First-principles data

- polar orthorhombic hafnium oxide (No. 29), In_Hf center, net magnetization 1 μB (q = -2), 0 μB (q = -3): DFT-HSE06 (remark: one charge is never the lowest (negative U); the same atoms are lower as another defect) (−3/−2) triple acceptor level above the valence band 5.27 eV, (−3/−2) triple acceptor level below the conduction band 0.82 eV
- monoclinic zirconia, La_Zr center, net magnetization 2 μB (q = +1), 1 μB (q = 0): DFT-HSE06 (remark: the same atoms are lower as another defect; the host itself traps this carrier about as well) (0/+1) donor level above the valence band 0.39 eV, (0/+1) donor level below the conduction band 4.90 eV
- α-alumina, nearest-neighbor Mg_Al–Cu_i pair, most stable configuration of each charge state: DD-r2SCAN (remark: not checked against measurements) (0/+1) donor level above the valence band 4.63 eV, pressure coefficient of the energy separation from the VBM up to the (+1/0) level -1 meV/GPa, pressure coefficient of the (+1/0) transition level relative to the conduction band, as depth below the CBM 51 meV/GPa
- cubic strontium titanate, Mn_Sr center: DFT-HSE06 (remark: less sure for a partly filled d or f shell; the carriers may be the host's own; a charge may not be stable; the host's gap is unsure; this method missed its lab check) (+2/+3) triple donor level above the valence band 0.38 eV, (+2/+3) triple donor level below the conduction band 2.95 eV
- aluminum nitride, nearest-neighbor Y_Al–Va_N pair, most stable configuration of each charge state: DFT-r2SCAN (remark: not checked against measurements) (0/+1) donor level above the valence band 3.15 eV, pressure coefficient of the energy separation from the VBM up to the (+1/0) level 3 meV/GPa, pressure coefficient of the (+1/0) transition level relative to the conduction band, as depth below the CBM 39 meV/GPa
- zinc oxide, Re_Zn center, net magnetization 2 μB (q = +3), 3 μB (q = +2): DFT-r2SCAN (remark: this method missed its lab check) (+2/+3) triple donor level above the valence band 1.21 eV, (+2/+3) triple donor level below the conduction band 0.05 eV
- beta-gallium oxide (No. 12), O_i center, net magnetization 1 μB (q = +1), 0 μB (q = 0): DD-r2SCAN (0/+1) donor level above the valence band 2.12 eV, (0/+1) donor level below the conduction band 3.43 eV
- silicon, nearest-neighbor S_Si–S_Si pair, net magnetization 1 μB (q = +1), 0 μB (q = 0): DFT-r2SCAN (remark: depends on the cell's size; this method missed its lab check) (0/+1) donor level above the valence band 0.68 eV, (0/+1) donor level below the conduction band 0.10 eV
- α-quartz SiO2 (P3221), Hf on Si's site next to interstitial F, net spin 0 μB at charge +1 and 1 μB at charge 0, in a metastable form at charge +1: DFT-HSE06 (remark: the same atoms are lower as another defect) (0/+1) donor level above the valence band 0.34 eV, (0/+1) donor level below the conduction band 7.48 eV
- Aurivillius-phase strontium bismuth tantalate (No. 36), W_Sr center: DFT-HSE06 (remark: spin-orbit coupling matters here, and is left out; less sure for a partly filled d or f shell; the host's gap is unsure) (+3/+4) transition level above the valence band 2.53 eV, (+3/+4) transition level below the conduction band 1.22 eV, (+2/+3) triple donor level above the valence band 3.08 eV, (+2/+3) triple donor level below the conduction band 0.68 eV, (+1/+2) double donor level above the valence band 3.40 eV, (+1/+2) double donor level below the conduction band 0.36 eV
- substitutional defect Mg_S in an unsupported 2H-MoS2 sheet one monolayer thick: rev-vdW-DF2 (remark: such values missed their lab check) (+1/+2) double donor level above the valence band -0.53 eV, (+1/+2) double donor level below the conduction band 2.26 eV, absolute (+2/+1) transition level (vacuum level = 0) -6.69 eV, (0/+1) donor level above the valence band 0.46 eV, (0/+1) donor level below the conduction band 1.26 eV, absolute (+1/0) transition level (vacuum level = 0) -5.70 eV
- zinc-blende Si0.5Ge0.5, Cu_i center, ordered alloy, total magnetic moment 0 μB for q = +1 and 1 μB for q = 0: HISS (remark: this method missed its lab check) (0/+1) donor level above the valence band 1.18 eV, (0/+1) donor level below the conduction band 0.17 eV
- ordered Ga0.875Al0.125As (No. 216), Ru_Ga center, alloy with ordered site occupancy, 4a crystallographic site with 4 adjacent arsenic atoms, 2.46 Å away on average: G₀W₀@r2SCAN + r2SCAN relaxation energies (remark: spin-orbit coupling matters here, and is left out; less sure for a partly filled d or f shell; not converged with the cell's size; not checked against measurements) (0/+1) donor level above the valence band 0.86 eV, (−1/0) acceptor level above the valence band 1.42 eV
- gallium nitride, nearest-neighbor Mg_Ga–Va_Ga pair, net magnetization 2 μB (q = -2), 1 μB (q = -3): DD-r2SCAN (remark: the pair isn't bound at some charges) (−3/−2) triple acceptor level above the valence band 2.48 eV, (−3/−2) triple acceptor level below the conduction band 1.21 eV
- ordered Hf0.5Zr0.5O2 (No. 7), S_O center, at an O site coordinated by 2 Hf and 1 Zr (mean distance 2.11 Å), magnetic moment 1 μB in charge state +1 and 0 μB in charge state 0: DD-r2SCAN (remark: one charge is never the lowest (negative U)) (0/+1) donor level above the valence band 1.88 eV, (0/+1) donor level below the conduction band 4.45 eV
- As2Se3 (C2/m), interstitial Ta: r2SCAN+rVV10 with HSE06 band edges (remark: a lower state may be missing; the guest may have taken a host atom's site; spin-orbit coupling matters here, and is left out; less sure for a partly filled d or f shell; a charge may not be stable; this method missed its lab check) (+3/+4) transition level above the valence band 0.13 eV, (+3/+4) transition level below the conduction band 0.93 eV
- single Ti adatom on a free-standing WS2 (2H) monolayer at 2% biaxial compression: r2SCAN+rVV10 + spin-orbit coupling (remark: the same atoms are lower as another defect; such values missed their lab check) (0/+1) donor level above the valence band 1.01 eV, (0/+1) donor level below the conduction band 0.75 eV, absolute (+1/0) transition level (vacuum level = 0) -4.64 eV, (−1/0) acceptor level above the valence band 2.00 eV, (−1/0) acceptor level below the conduction band -0.24 eV, absolute (0/-1) transition level (vacuum level = 0) -3.65 eV
- cubic lanthanum oxide, Al_La center, Wyckoff position 24d, coordinated by 6 O at an average distance of 2.45 Å: DFT-HSE06 (remark: the carriers may be the host's own; r2SCAN misplaces the host's 4f levels; the host's gap may be too narrow) (−1/0) acceptor level above the valence band 4.52 eV, (−1/0) acceptor level below the conduction band 0.43 eV
- ordered GeSe0.25S0.75 (No. 2), Mo_Ge center, chemically ordered alloy, 2i site, 3 S neighbors, mean bond length 2.44 Å: DD-RSH-CAM (remark: a charge may not be stable; less sure for a partly filled d or f shell) (−1/0) acceptor level above the valence band 1.21 eV, (−1/0) acceptor level below the conduction band 0.36 eV, (−2/−1) double acceptor level above the valence band 1.41 eV, (−2/−1) double acceptor level below the conduction band 0.17 eV
- hafnon (hafnium silicate), Fe_Hf center, net magnetization 5 μB (q = -1), 4 μB (q = -2): DFT-HSE06 (−2/−1) double acceptor level above the valence band 4.03 eV, (−2/−1) double acceptor level below the conduction band 3.21 eV
- ordered Ga0.25Al0.75P (No. 215), Sn_P center, atomically ordered alloy: DD-RSH-CAM (remark: this method missed its lab check) (0/+1) donor level above the valence band 0.64 eV, (0/+1) donor level below the conduction band 1.82 eV, (−1/0) acceptor level above the valence band 1.18 eV, (−1/0) acceptor level below the conduction band 1.29 eV
- ordered Mg0.5Zn0.5Se (No. 115), As_i center, atomically ordered alloy: G₀W₀@r2SCAN + r2SCAN+rVV10 relaxation energies (remark: a lower state may be missing; the host's gap may be too narrow; not converged with the cell's size; not checked against measurements) (0/+1) donor level above the valence band 1.98 eV, (−1/0) acceptor level above the valence band 2.35 eV
- germanium, nearest-neighbor B_Ge–Va_Ge pair, net magnetization 0 μB (q = -1), 1 μB (q = -2): HISS (remark: the spin is unsure; the pair isn't bound at some charges; this method missed its lab check) (−2/−1) double acceptor level above the valence band 0.55 eV, (−2/−1) double acceptor level below the conduction band 0.51 eV
- luzonite Ga3AlAs4 (P-43m), P on Ga's site, an ordered alloy: r2SCAN with HSE06 band edges (remark: a charge may not be stable) (−1/0) acceptor level above the valence band 1.57 eV, (−1/0) acceptor level below the conduction band 0.10 eV